Calculated properties

| formula | space group | functional | remark | E_form [eV per atom] |
|---|---|---|---|---|
| PdIrGeSi | P4mm | HSE06 | - | -0.34 |
| VTa2NbC4 | P4/mmm | r²SCAN | - | -0.66 |
| NaBeAs | P4/nmm | PET-OMat-S+D3(BJ) (machine-learned potential) | - | -0.39 |
| Cd4Hg2S3Te2Se | Cm | SCAN | doubtful: it includes the strain energy of another functional's geometry | -0.44 |
| TaNiB4 | Cmmm | TM | doubtful: it includes the strain energy of another functional's geometry | -0.35 |
| NbNiGe | P-62m | LAK | - | -0.42 |
| LuAuOS | Cmme | PBEsol | - | -1.91 |
| ordered InP0.75As0.25 | R-3m | r²SCAN | - | -0.11 |